Computed values

tungsten atom replacing hafnium in a free-standing 1T-HfSe$_{2}$ monolayer was studied in HSE06 (remark: such sites, shapes and spins missed their lab check), where its Bader charge of the W atom (charge 0) equals 1.45 e, its net spin moment (charge -1) equals 3 μB, its distance from the W atom to its nearest neighbour, Se (charge -1) equals 2.64 Å and its Bader charge of the W atom (charge -1) equals 1.27 e.
Within r2SCAN, the W interstitial in monoclinic ordered Ga$_{0.125}$Al$_{0.875}$N (Cm) (an ordered alloy) is found to have a Bader charge of the W atom (defect charge +5) of 2.12 e, a Bader charge of the W atom (defect charge +4) of 1.75 e, a Bader charge of the W atom (defect charge +1) of 0.63 e, a Bader charge of the W atom (defect charge 0) of 0.03 e, a Bader charge of the W atom (defect charge -1) of 0.18 e and a Bader charge of the W atom (defect charge -2) of 0.03 e.